At the r²SCAN level, Hg substituting for Al in CrAlF6 in R-3 (1 in 4) shows a unit cell dimension a of 4.892 Å, a cell parameter along the c axis of 13.39 Å, an average distance from the dopant site to its 6 nearest neighbors of 2.198 Å and an atomic volume change ΔΩ/Ω0 of 3.154 %.